Computed values

elementary step CH3CH2OH* → CH3CH2O* + H* on Cl-covered Ru(0001) with 5.9 preadsorbed Cl atoms per nm², slab cell with a surface area of 1.02 nm² by harmonic transition-state theory on RPBE//rev-vdW-DF2 (remark: any barrier to entering the layer is left out) -> log10(sr) at 300 °C, with sr the reactive sticking coefficient without blocking by the layer -10.5
HI(ads) → H(ads) + I(ads) on Rh(111) at 7.0 nm⁻² Cl precoverage, slab cell with a surface area of 1.01 nm² by harmonic transition-state theory on RPBE//rev-vdW-DF2 (remark: any barrier to entering the layer is left out) -> log10(sr) at 300 °C, with sr the reactive sticking coefficient without blocking by the layer -8.8
the reaction Mo(CH2CHCH2)Cp(CO)2* → Mo(CH2CHCH)Cp(CO)2* + H* on Mo(110) precovered with 4.6 O per nm², 1.75 nm² cell by harmonic transition-state theory on r2SCAN+rVV10//rev-vdW-DF2 (remark: the same calculation in rev-vdW-DF2 missed its lab check on clean surfaces' barriers; any barrier to entering the layer is left out; may be too fast, as any rise to the separated fragments isn't counted) -> log10(sr) at 300 °C, with sr the reactive sticking coefficient without blocking by the layer 0.0
reaction SiH2I2* → SiH2I* + I* on Si-terminated NbSi2(10-12) precovered with 5.2 I per nm², slab cell with a surface area of 1.53 nm² by harmonic transition-state theory on RPBE//rev-vdW-DF2 (remark: a lower path, on which other bonds change too, may exist) -> log10(sr) at 300 °C, with sr the reactive sticking coefficient without blocking by the layer -21.9
process Al(Me-amd)(C2H5)2_ad → Al(Me-amd)(C2H5)_ad + C2H5_ad on the Al/Sc-terminated Al3Sc(111) slab, Me-amd: N,N'-dimethylacetamidinate by harmonic transition-state theory on rev-vdW-DF2 (remark: this method missed its lab check on barriers) -> log₁₀ of the surface reaction probability per collision from the gas phase at 300 °C -0.8
the reaction Ir(MeCp)(chd)* → Ir(chd)* + (MeCp)* on Ir(211) precovered with 5.5 H per nm², 1.82 nm² cell, chd: 1,3-cyclohexadiene by harmonic transition-state theory on rev-vdW-DF2 (remark: this method missed its lab check on clean surfaces' barriers; may be too fast, as any rise to the separated fragments isn't counted) -> log10(sr) at 300 °C, with sr the reactive sticking coefficient without blocking by the layer 0.0
MoCl4(ads) → MoCl3(ads) + Cl(ads) on Si-terminated tetragonal MoSi2(112), CH3-precovered at 6.5 nm⁻², slab cell with a surface area of 1.24 nm² by harmonic transition-state theory on r2SCAN+rVV10//rev-vdW-DF2 (remark: the same calculation in rev-vdW-DF2 missed its lab check on clean surfaces' barriers; the layer has a lower arrangement that the search missed; the surface itself rearranges; the layer rearranges into a higher form than its reference, and a lower one may exist; may include a further rebuilding of the surface; may be too fast, as any rise to the separated fragments isn't counted) -> log10(sr) at 300 °C, with sr the reactive sticking coefficient without blocking by the layer -5.0
reaction Ti(C6H6)2* → Ti(C6H6)* + C6H6* on Si-terminated C54-TiSi2(111) precovered with 1.7 C6H6 per nm², slab cell with a surface area of 1.82 nm² by harmonic transition-state theory on RPBE//rev-vdW-DF2 (remark: the path may rise further; any barrier to entering the layer is left out; only an estimate, as no saddle converged; may be too fast, as any rise to the separated fragments isn't counted) -> log10(sr) at 300 °C, with sr the reactive sticking coefficient without blocking by the layer -14.4
SiH2Cl2* dissociation into SiHCl2* and H* on Si-terminated TaSi2(10-12) with 6.5 preadsorbed I atoms per nm², slab cell with a surface area of 1.53 nm² by harmonic transition-state theory on r2SCAN+rVV10//rev-vdW-DF2 (remark: the same calculation in rev-vdW-DF2 missed its lab check on clean surfaces' barriers; the barrier may be too high, as the path starts above the reactants' lowest state; the layer rearranges into a higher form than its reference, and a lower one may exist; the search may have missed a lower arrangement of the layer) -> log10(sr) at 300 °C, with sr the reactive sticking coefficient without blocking by the layer -26.1